SnCdAgCuS4 in I-4, no. 82 was studied in DFT-PBEsol (remark: without LO-TO splitting), where its ω_max(Γ) equals 330 cm⁻¹.